Crystal; Symmetry; System; Functional; Remark; Result
Sc2YAl2N5; R3m, #160; (0001) in-plane biaxial strain of +3%; SOGGA; -; "strain energy per atom 27.11 meV per atom; mean biaxial stress (tension positive) 13.20 GPa"
HgP2; Pna21, #33; uniaxial strain ∥ [001]: +0.75%; r2SCAN; -; "strain energy per atom 0.268 meV per atom; σ (uniaxial, tension positive) 0.494 GPa"
BeZnO2; I-42d, #122; (100) in-plane biaxial strain of +1%; PET-OMAD-S+D3(BJ) (machine-learned potential); -; "strain energy per atom 1.161 meV per atom; mean biaxial stress (tension positive) 2.096 GPa"
La3CuSnSe7; P63; -3% uniaxial strain along [11-20]; r2SCAN+rVV10; -; "strain energy per atom 5.008 meV per atom; σ (uniaxial, tension positive) -1.868 GPa"
ordered Ta0.5Nb0.5Mo4; Cmmm, #65; (001) in-plane biaxial strain of -1%; MACE-MPA-0 (machine-learned potential); -; "strain energy per atom 4.375 meV per atom; mean biaxial stress (tension positive) -4.423 GPa"
CdTe; -; uniaxial strain ∥ [110]: +1.5%; r2SCAN; -; "strain energy per atom 0.968 meV per atom; σ (uniaxial, tension positive) 0.583 GPa"
YSc2InN4; P4/mmm, #123; (001) in-plane biaxial strain of -1%; SOGGA; -; "strain energy per atom 3.390 meV per atom; mean biaxial stress (tension positive) -4.299 GPa"
ZnTiO3; Cmc21, #36; uniaxial strain ∥ [010]: +3%; rigid-ion Morse (force field); doubtful: it relaxed to a cell whose proportions differ from the given one's by over 8%; "strain energy per atom 6.618 meV per atom; σ (uniaxial, tension positive) 6.795 GPa"
K2GeBr4; C2/m, #12; (001) in-plane biaxial strain of -1%; r2SCAN; -; "strain energy per atom 0.645 meV per atom; mean biaxial stress (tension positive) -0.328 GPa"
Fe4Al3; I4/mmm, #139; uniaxial strain ∥ [001]: +4.5%; MEAM (force field); -; "strain energy per atom 7.900 meV per atom; σ (uniaxial, tension positive) 4.479 GPa"
Mg3BN3; P4/mmm; +3% biaxial strain in the (001) plane; rMS-RPBEl; -; "strain energy per atom 14.21 meV per atom; mean biaxial stress (tension positive) 6.768 GPa"
ScTaO4; I-4m2, #119; uniaxial strain ∥ [001]: -1.5%; LDA; -; "strain energy per atom 1.431 meV per atom; σ (uniaxial, tension positive) -2.052 GPa"